Within HISS, the neutral point defect Ca_La in orthorhombic ZnLa2Ca (Immm, No. 71) (cell size N_atoms = 36) is found to have an electronic DOS in a window of about ±0.4 eV centered on the Fermi energy of 0.744 states/eV per atom.